DFT results

Calculations on Ru substituting for one Al atom in the top layer of Al/Co-terminated CoAl(110) with rev-vdW-DF2 (remark: this method missed its lab check on pure metals; magnetic, but relaxed without spin) yield a substitution energy (Ru taken from solid Ru, Al returned to solid Al) of 2.16 eV.

Calculations on H_i defect in amorphous In-Ga-Zn oxide, cation ratio In:Ga:Zn = 5:1:3 with HSE (remark: a learned potential made the glass; not checked against measurements; some of its traps are shallow in r2SCAN, and may ionise in a larger cell) yield a standard deviation over sites of the energy as a hydroxyl beside two trapped electrons less that as a hydride (charge -1) of 0.32 eV.

Calculations on a free-standing (-111) film of 6 cation layers cut from monoclinic (P21/c) ZrO2 (2×1 cell, bare) with one-shot HSE06 on r2SCAN+rVV10 orbitals and geometries (remark: not checked against measurements; the k-mesh can miss a band edge) yield an electron affinity (from the bulk band edge, mean of both faces) of 2.58 eV.

With r2SCAN on r2SCAN+rVV10 geometries, we obtain for one triplet O2 molecule in amorphous-phase Si4O5N2 (at one cell's lowest site, centred 2.67 Å from the nearest atom of the undisturbed glass, closest contact O to O 2.77 Å) (remark: not checked against measurements; a learned potential made the glass; the search can miss sites where the gas takes an electron or reacts) a solution energy (from the free gas, negative if bound) of 0.02 eV.

With transition-state theory on rev-vdW-DF2//r2SCAN+rVV10, we obtain for the reaction PhNMe2 → C8H10N* + H* (by C-H scission, on the surface's metal atoms; PhNMe2 = N,N-dimethylaniline) on bare (100) face of TiN (1.16 nm² cell, gas at 10 Pa) (remark: this method missed its lab check on sticking probabilities; assumes that the H is carried off) a log10 of the net rate per site in s⁻¹, ignoring competing reactions (150 °C) of -6.8, a log10 of the net rate per site in s⁻¹, ignoring competing reactions (250 °C) of -5.9, a log10 of the net rate per site in s⁻¹, ignoring competing reactions (350 °C) of -5.2 and a log10 of the net rate per site in s⁻¹, ignoring competing reactions (450 °C) of -4.7.

With HSE06//r2SCAN+rVV10, we obtain for initially bare AlN(10-10), after adsorbing 4.3 HF per nm² (0.93 nm² cell) a shift of the vacuum level from the unmodified surface (against the potential deep in the slab) of 1.68 eV.

With ωB97M-V//r2SCAN+rVV10, we obtain for dicarbonyl(cyclopentadienyl)(ethyl)ruthenium adsorbed on a-Ta2O5 with a surface OH coverage of 4.7 per nm² (1.27 nm² cell) (remark: not checked against measurements; one patch of a glass that a learned potential made; the slab has a lower form) a molecular adsorption energy (negative if bound) of -1.20 eV.

With r2SCAN+rVV10 with PBEsol's Born charges and ε∞, we obtain for Al-substituted rutile TiO2 (8-f.u. supercell, 2 Al_Ti, 1 oxygen vacancy) (lowest arrangement found, (100) film clamped to the lattice of RuO2, space group P1, the ideal rutile cell's axes, single domain at 0 K and fixed strain) (remark: this method missed its lab check; functionals give different space groups; the cell is polar, so this may be a frozen ferroelectric's response; r2SCAN+rVV10 missed a lab check of how strain shifts anatase's soft mode; undoped rutile TiO2 comes out much too soft) a polarization induced by 1 MV/cm (normal to the film, in the softer sense) of 2.77 μC/cm² and an energy density stored at 1 MV/cm (normal to the film, in the softer sense) of 1.39 J/cm³.

With PBEsol ΔSCF on r2SCAN+rVV10 geometries, we obtain for a C atom (in C13H17HfO; bonded to H, 2 C and Hf; one of 6 alike) of reacted Hf(MeCp)2Me(OMe) (split into C13H17HfO (on Ru) and CH3 (on Ru)) on clean Ru(0001) (coverage 0.63 per nm²) (remark: not checked against measurements; other products may be lower; a charge-transfer final state, so the main line may lie higher) a core-level C 1s binding-energy shift (relative to C bonded to H, 2 C and Hf in gaseous Hf(MeCp)2Me(OMe), 1.41, 1.42 and 2.49 Å from its heavy neighbours, after adding the adsorbate-free surface's work function) of -0.18 eV.

With TASK on r2SCAN geometries, we obtain for SiGe (F-43m) with Al on 3.12% of the Ge sites (7.3×10²⁰ cm⁻³) (ordered alloy, periodic array of neutral dopants, at the undoped r2SCAN lattice, no spin-orbit coupling) (remark: not checked against measurements) a shift of the valence band edge on doping (aligned at the host's cores) of 0.108 eV, a spectral weight kept by the valence band edge of 97 %, a share of the valence band edge on Al of 2.0 %, a shift of the conduction band edge on doping (aligned at the host's cores) of 0.049 eV, a spectral weight kept by the conduction band edge of 99 % and a share of the conduction band edge on Al of 0.7 %.

With r2SCAN-D4//ωB97X-D3(BJ), we obtain for the gas-phase dissociative ionization e⁻ + CoCl(CO)2 → Co(CO)2⁺ + Cl + 2 e⁻ (remark: not checked against measurements) a thermochemical threshold energy at 0 K of 11.24 eV.

Calculations on the reaction Cl* + H* → HCl(g) (recombinative desorption) at neighbouring atoms of two dimers in one row (Si-Cl and Si-H) on otherwise clean Si(001)-2×1, with one Ga atom as the first atom's partner in its dimer (2.36 nm² cell) with transition-state theory on r2SCAN+rVV10 (remark: this method missed its lab check on barriers; the products lie above the transition state) yield a log10 of the rate constant of crossing the barrier in s⁻¹ (400 °C) of -6.5, a log10 of the rate constant of crossing the barrier in s⁻¹ (600 °C) of -1.9, a log10 of the rate constant of crossing the barrier in s⁻¹ (800 °C) of 1.0 and a log10 of the rate constant of crossing the barrier in s⁻¹ (1000 °C) of 3.0.